monoclinic ScHOSe in P2$_{1}$/m / DFT-HSE06 / calculated lowest direct bandgap: 2.965 eV